crystal & method & remark & Eb of the adatom relative to the free atom (negative = bound) [eV] \\
\hline
single Mo adatom on 1 ML pseudomorphic Au/Ru(0001) & r²SCAN+rVV10 & this method missed its lab check on metal adatoms; the added element's arrangement is assumed & -2.236 \\
a single Pt adatom on Co(0001) & RPBE & the same calculation in r2SCAN+rVV10 missed its lab check on metal adatoms & -4.396 \\
single Au atom adsorbed on graphene & DFT (PBEsol) & the same calculation in r2SCAN+rVV10 missed its lab check on metal adatoms & -0.408 \\
single Ru adatom on Cu(111) with Ga in a quarter of its top layer & RPBE & the same calculation in r2SCAN+rVV10 missed its lab check on metal adatoms; the added element's arrangement is assumed & -2.981 \\
single Pt atom adsorbed on TiN(111) with a complete O overlayer at the bulk-continuation N sites & r²SCAN+rVV10 & this method missed its lab check on metal adatoms; the adatom is metastable, as it's lower once it enters or rearranges the surface; an idealized termination & -1.985 \\
one Co atom adsorbed on Si(111) with each topmost Si atom capped by a single F & HSE06+D3(BJ)//r²SCAN+rVV10 & the same calculation in r2SCAN+rVV10 missed its lab check on metal adatoms; the adatom is metastable, as it's lower once it enters or rearranges the surface; it lies within the top layers, so is no ordinary adatom; an idealized termination & -1.990 \\
single Ru adatom on 1 ML pseudomorphic Ta/Mo(110) & DFT (PBEsol) & the same calculation in r2SCAN+rVV10 missed its lab check on metal adatoms; the added element's arrangement is assumed & -7.450 \\
Rh_1 on Ir(111) & DFT (PBEsol) & the same calculation in r2SCAN+rVV10 missed its lab check on metal adatoms & -5.274 \\
Ir_1 on Rh(100) & RPBE & the same calculation in r2SCAN+rVV10 missed its lab check on metal adatoms; functionals disagree on its spin & -5.300 \\
isolated ruthenium adatom on the (110) surface of tantalum subjected to 3% tensile biaxial strain & DFT (PBEsol) & the same calculation in r2SCAN+rVV10 missed its lab check on metal adatoms & -7.759 \\
a single Ir adatom on bare NiAl(110) & RPBE & the same calculation in r2SCAN+rVV10 missed its lab check on metal adatoms & -4.952 \\
Mn_1 on Ag(111) & DFT (PBEsol) & the same calculation in r2SCAN+rVV10 missed its lab check on metal adatoms & -2.304 \\
a single Mn adatom on monolayer MoS2 & r²SCAN+rVV10 & this method missed its lab check on metal adatoms; functionals disagree on its spin & -1.050 \\
O_1 on W(110) & DFT (PBEsol) & not checked against measurements & -7.731 \\
a single Ir adatom on bare tetragonal W2N(001), of the β-Mo2N type & rev-vdW-DF2 & the same calculation in r2SCAN+rVV10 missed its lab check on metal adatoms; the adatom is metastable, as it's lower once it enters or rearranges the surface; the surface is metastable, as it has a lower form & -7.263 \\
isolated Si adatom on clean Ta-terminated θ-TaN(0001) & r²SCAN+rVV10 & not checked against measurements; the program warned about an electronic state; the slab's magnetism may be an artefact & -5.656 \\
single Ta atom adsorbed on the pristine β-Mo₂N(001) surface & RPBE & the same calculation in r2SCAN+rVV10 missed its lab check on metal adatoms; the adatom is metastable, as it's lower once it enters or rearranges the surface & -5.393 \\
a single Cu adatom on Pd(110) & DFT (PBEsol) & the same calculation in r2SCAN+rVV10 missed its lab check on metal adatoms & -4.041 \\